* Ni-Pt compound Ni2Pt3 in I4/mmm: r²SCAN net spin moment 0.60 μB/atom
* yttrium hafnium oxide YHf3O in Pm-3m: r²SCAN net spin moment 0.00 μB/atom
* tetragonal AgGaS2: derived from a search for surface states (r2SCAN) (remark: may differ on a face or cut of like energy) surface-to-bulk band gap ratio (semilocal DFT) 100 %
* vanadium aluminum nitride V2AlN in P6_3/mmc: r²SCAN maximum atomic magnetic moment μ_max 0.72 μB, μ_0M_s 0.00 T, absolute spin polarisation at the Fermi level 0.00 %, energy of the lowest non-ferromagnetic order relative to the ferromagnetic state -14.1 meV per magnetic atom
* palladium sulfide PdS in R-3m, (0001) surface: vdW-DF-cx E_surf 0.34 J m-2
* zinc hafnium tungsten oxide Zn16Hf7WO32 in C2/m: r²SCAN mass density 7.01 g/cm3, decomposition energy ΔEd (compound minus competing phases) 89 meV/atom, cohesive energy per atom 5.37 eV per atom
* FeGa2(PO4)3 in C2, (10-1) surface: r2SCAN+U E_surf 0.78 J m-2
* Hf-Ta-Mn compound Hf2TaMn3 in P-3m1: r²SCAN V/N 15.1 Å^3/atom
* Li-Al compound Li3Al2 in R-3m: RPA on RPBE's orbitals, for r2SCAN's lowest face RPA surface energy 0.73 J m-2
* Y8B31C in Imm2, no spin: r²SCAN formation energy from the elements -0.64 eV per atom
* Tb7CoI12 in R-3: r²SCAN V/N 38.0 Å^3/atom
* Ba4Zr3O10 in I4/mmm: r2SCAN+U ΔSCF, scaled to measurement predicted lowest Ce³⁺ 4f → 5d excitation energy 3.60 eV
* dysprosium iron aluminum boride DyFe2Al2B in P4/mmm, (001) surface: RPBE RPBE ΔE_ads(*O) -2.79 eV
* BaPb3O4 in P-3m1: r2SCAN+rVV10 mass density 7.10 g/cm3, decomposition energy ΔEd (compound minus competing phases) 132 meV/atom, cohesive energy per atom 4.45 eV per atom
* Fe-Ga-Al compound Fe4GaAl3 in P4/mmm: r²SCAN modulus of rigidity (G) 80 GPa, Young's modulus E 201 GPa
* FeCo5Ga4 in R-3m: r²SCAN mass density 9.01 g/cm3, decomposition energy ΔEd (compound minus competing phases) 13 meV/atom, cohesive energy per atom 4.17 eV per atom, DOS at the Fermi level 0.29 per eV per atom
* lanthanum copper silicide LaCu5Si3 in Cmcm: a learned potential, on slabs that it relaxed and DFT didn't Wulff-averaged surface energy from slabs optimized by a machine learning interatomic potential without DFT relaxation 1.603 J m-2, Wulff area fraction of the main facet family from slabs relaxed with a machine-learning potential but not with DFT 21 %, equilibrium crystal shape (ECS) flatness (slabs relaxed by ML potential, not DFT) 1.03, elongation of the equilibrium crystal shape from slabs relaxed with a machine-learned potential rather than DFT 1, ECS sphericity from MLFF-relaxed slabs without DFT relaxation 0.98
* InO(OH) in Pmn2_1: HSE06+D3 net spin moment 0.00 μB/atom
* strontium magnesium scandium oxide Sr15MgSc32O64 in Fmm2: r²SCAN computed band gap Eg 3.34 eV
* V-W compound VW3 in Fm-3m: r²SCAN mass density 16.44 g/cm3, decomposition energy ΔEd (compound minus competing phases) -2 meV/atom, cohesive energy per atom 7.24 eV per atom, DOS at the Fermi level 0.39 per eV per atom
* Ag-Al compound Ag2Al13 in P-3m1: r²SCAN modulus of rigidity (G) 37 GPa, Young's modulus E 99 GPa
* Zn17CrW18N36 in C2/m, (100) surface: r²SCAN E_surf 2.30 J m-2
* CaFe3Ti4O12 in Im-3: harmonic phonons (r2SCAN+U, with PBEsol+U's Born charges) softest zone-centre optic mode frequency (r²SCAN+U, negative when imaginary) -39 cm^-1, highest zone-centre mode frequency from r²SCAN+U, neglecting LO–TO splitting 748 cm^-1, r2SCAN+U frequency of the lowest cell-doubling zone-boundary phonon (imaginary modes listed as negative) -18 cm^-1, largest imaginary phonon frequency (r2SCAN+U, reported as negative, 0 if none) -39 cm^-1, highest r2SCAN+U phonon frequency 786 cm^-1
* platinum mercury phosphide Pt5HgP in P4/mmm: RPBE (remark: +1.88 eV on another face) DFT-RPBE ΔΔE_ads(C − O) 1.43 eV